Computed values

HfLaN₃Nb (#11) | PBEsol (remark: without LO-TO splitting) | highest optical phonon frequency at Γ 615 cm^-1
AuGaSc (#194), (112̄0) facet, 4.4 Å thick layer | LDA | work function φ 4.33 eV